| compound | space group | case | functional | remark | result |
|---|---|---|---|---|---|
| reaction Zr(CH3CH(CH2)CH3)F3* → Zr(CH3C(CH2)CH3)F3* + H* on Al-terminated D023-ZrAl3(110) | - | - | harmonic transition-state theory on optB88-vdW//rev-vdW-DF2 | the same calculation in rev-vdW-DF2 missed its lab check on barriers; the barrier may be too low, as DFT didn't follow the whole path | log10(kf/s⁻¹) at 200 °C 10.4; log10(kf/s⁻¹) at 300 °C 11.0; log10(kf/s⁻¹) at 400 °C 11.3; log10 of the reverse rate constant in s⁻¹ at 300 °C, per site at unit coverages 10.1 |
| Sn substituting for Hf in amorphous Hf41Si11N48 | - | site average | DFT-r2SCAN | not checked against measurements; a learned potential made the glass; other atoms move most in some hops; some hops end in hardly any well; sites were chosen for an easy hop of the host's atom | energy barrier for hopping into an adjacent Hf vacancy 0.73 eV |
| theta-alumina | C2/m | Hf-vacancy pair (Hf(Al)–v(Al)), charge -1, spin 1/2, on the Al site with 4 O at a mean 1.77 Å and the Al site with 6 O at a mean 1.93 Å, about Cs symmetry, nucleus: O with 2 Al at 1.89 to 1.90 Å, with the most spin | DFT-HSE06 | - | ¹⁷O isotropic hyperfine coupling constant -47.9 MHz; ¹⁷O dipolar hyperfine coupling T (A∥ = a_iso + 2T) -133 MHz; electric quadrupole interaction constant eQV_zz/h of O-17 -15.5 MHz; nuclear quadrupole coupling asymmetry η 0.24; net spin within the atom's Voronoi cell 0.902 electrons; s-orbital spin population in the atom's PAW sphere 0.013 electrons |
| interstitial H near the GeO2/Ge(001) interface | - | d = 7.7 Å into Ge from interface 2, 2-fold Ge coordination for q = +1, 1-fold for q = -1 | DFT-HSE06 | one site in one model; a metastable level; this method missed its lab check | vertical CTL (+1 → 0) referenced to the Ge VBM 0.54 eV; E(q = 0, geometry of q = +1) − E(q = 0, relaxed geometry) 0.07 eV; vertical CTL (0 → +1) referenced to the Ge VBM 0.40 eV; E(q = +1, geometry of q = 0) − E(q = +1, relaxed geometry) 0.07 eV; configuration coordinate displacement ΔQ for the +1/0 transition 1.9 amu^½ Å |
| bare Pd(111) | - | reaction TiCl4 → TiCl3* + Cl* (dissociative adsorption), 1.05 nm² cell | RPBE//r2SCAN+rVV10 | not checked against measurements; its electronic state is in doubt | adsorption energy prior to reaction, negative for binding 0.32 eV; reaction energy from separated reactants to product 0.09 eV; reaction energy relative to the separated reactants, product at the best site found 0.08 eV |
| aqueous etching of the Hf-O bond in a Hf(OH)3-OAl(OH)2(H2O) cluster modelling doped or mixed HfO2 by anionic HF2⁻ | - | with 3 extra explicit water molecules and 1 M etchant, route where the new group first attaches to the metal | LC-ωPBE-D3(BJ)/SMD//B3LYP-D4 | this method missed its lab check; the change with temperature is unreliable; the metal has fewer neighbors than in many solids, so may react far more easily than its film; the metal may hold too few waters; ωB97M-V's barriers on metals are below measured ones; forms with a further bridge, which can be much lower, were left out | log10 of the Eyring rate constant per bond (s⁻¹) at 80 °C and 1 M etchant 6.3 |
| baddeleyite (zirconia) | - | Nb-F pair (Nb(Zr)–F(i)), charge -1, spin 1/2, about C1 symmetry, nucleus: Nb with 7 O at 1.97 to 2.39 Å, part of the defect and with the most spin | DFT-HSE06 | transition-metal guests' couplings missed their lab check; the orbital term is left out, and may be large | dipolar ⁹³Nb hyperfine coupling T (A∥ = A_iso + 2T) -98.9 MHz |
| ordered Hf0.5Zr0.5O2 | Pc | N-W pair (N(O)–W(Hf)), polar orthorhombic phase, Hf and Zr in alternate (001) planes, charge -1, spin 1, on the O site with 2 Hf and 2 Zr at a mean 2.19 Å, about C1 symmetry, nucleus: Zr with 6 O at 2.07 to 2.27 Å and 1 N at 2.09 Å, 3.4 Å from the atom with the most spin | DFT-HSE06 | hardly checked against measurements for such a metal; the isotropic part is numerically unsure by about 3 MHz; the isotropic part lacks core polarization | isotropic component of the ⁹¹Zr hyperfine tensor -4.42 MHz |